crystal; symmetry; system; method; remark; result
HfZrCN; R3m; -2.25% biaxial strain in the (0001) plane, other dimensions held; PET-OMAD-S (machine-learned potential); -; "strain energy 22.21 meV per atom; mean in-plane normal stress in the tension-positive convention -13.88 GPa"
Cd4SSeTe2; Pm; +1.5% biaxial strain in the (001) plane; DFT (PBEsol); -; "strain energy 2.606 meV per atom; mean in-plane normal stress in the tension-positive convention 0.899 GPa"
SrPbCl4; R-3m; +1.5% uniaxial strain along [11-20]; PET-MAD-S 1.6 (machine-learned potential); -; "strain energy 0.614 meV per atom; uniaxial stress σ (positive in tension) 0.451 GPa"
Ti3N2O3; Cm; -1% biaxial strain in the (010) plane; r2SCAN meta-GGA; -; "strain energy 2.508 meV per atom; mean in-plane normal stress in the tension-positive convention -3.280 GPa"
Ga3AlP4; Cm; -1.5% biaxial strain in the (001) plane; GFN1-xTB (tight binding); -; "strain energy 4.097 meV per atom; mean in-plane normal stress in the tension-positive convention -2.018 GPa"
RbBa4Sb3O; I4/mcm; +2% biaxial strain in the (001) plane; DFT (PBE); -; "strain energy 4.114 meV per atom; mean in-plane normal stress in the tension-positive convention 0.879 GPa"
GaAl4As5; R3m; +2.4% uniaxial strain along [0001], other dimensions held; GFN1-xTB (tight binding); -; "strain energy 4.426 meV per atom; uniaxial stress σ (positive in tension) 2.614 GPa"
In4Ga2Sb3As3; P-4m2; +1% uniaxial strain along [110]; PET-OMAD-S (machine-learned potential); -; "strain energy 0.374 meV per atom; uniaxial stress σ (positive in tension) 0.419 GPa"
tetragonal silicon disulfide; I-42d; +0.8% biaxial strain in the (001) plane; r2SCAN meta-GGA; -; "strain energy 0.061 meV per atom; mean in-plane normal stress in the tension-positive convention 0.210 GPa"
CuAg7O4; R-3m; +2% biaxial strain in the (10-10) plane, other dimensions held; CHGNet 0.3.0 (machine-learned potential); -; "strain energy 4.990 meV per atom; mean in-plane normal stress in the tension-positive convention 2.129 GPa"
SnSiGe2; R3m; -1.6% uniaxial strain along [0001]; GFN1-xTB (tight binding); -; "strain energy 1.897 meV per atom; uniaxial stress σ (positive in tension) -1.529 GPa"
TiVO4; Cm; +2.4% biaxial strain in the (010) plane, other dimensions held; MACE-MPA-0 (machine-learned potential); -; "strain energy 13.82 meV per atom; mean in-plane normal stress in the tension-positive convention 7.166 GPa"
Sc2AlN3; I4/mmm; +2% uniaxial strain along [110]; SevenNet-0+D3(BJ) (machine-learned potential); -; "strain energy 4.427 meV per atom; uniaxial stress σ (positive in tension) 6.664 GPa"
Au2P3; C2/m; -0.8% uniaxial strain along [010]; PET-MAD-S 1.6 (machine-learned potential); -; "strain energy 0.315 meV per atom; uniaxial stress σ (positive in tension) -0.619 GPa"
Zn2SnGeO6; R3; +3% biaxial strain in the (0001) plane; DFT (PBE); doubtful; strain energy 21.42 meV per atom
Cd3In; Immm; +1.6% uniaxial strain along [100]; PET-MAD-S 1.6 (machine-learned potential); -; "strain energy 1.310 meV per atom; uniaxial stress σ (positive in tension) 1.058 GPa"
AuIn3; C2/m; -1.5% biaxial strain in the (001) plane; PET-MAD-S 1.6 (machine-learned potential); doubtful: it relaxed to a cell whose proportions differ from the given one's by over 8%; "strain energy 0.861 meV per atom; mean in-plane normal stress in the tension-positive convention -0.406 GPa"
Na3LiZn2S4; Imm2; +1.6% uniaxial strain along [100]; DFT (PBEsol); -; "strain energy 1.167 meV per atom; uniaxial stress σ (positive in tension) 1.248 GPa"
Hf2ZrS6; R-3; +2% biaxial strain in the (0001) plane, other dimensions held; vdW-DF-cx; -; "strain energy 9.217 meV per atom; mean in-plane normal stress in the tension-positive convention 3.292 GPa"
TiMo; Cmmm; +1% uniaxial strain along [001]; EAM (force field); doubtful: it relaxed to a cell whose proportions differ from the given one's by over 8%; "strain energy 1.133 meV per atom; uniaxial stress σ (positive in tension) 2.200 GPa"
4H-germanium; P63/mmc; +3% biaxial strain in the (10-10) plane; DFT (PBEsol); -; "strain energy 18.75 meV per atom; mean in-plane normal stress in the tension-positive convention 3.947 GPa"
Cu2PbO2; C2/c; +3.38% shear strain between [001] and [010]; PET-OMat-S (machine-learned potential); -; "strain energy 1.267 meV per atom; tangential stress 0.738 GPa"
ZrV3O8; C2/m; -3% uniaxial strain along [010], other dimensions held; PET-OMat-S (machine-learned potential); -; "strain energy 11.99 meV per atom; uniaxial stress σ (positive in tension) -11.90 GPa"
TiVGe2Si2; F222; +1.6% uniaxial strain along [100], other dimensions held; PET-OMAD-S (machine-learned potential); -; "strain energy 3.116 meV per atom; uniaxial stress σ (positive in tension) 4.323 GPa"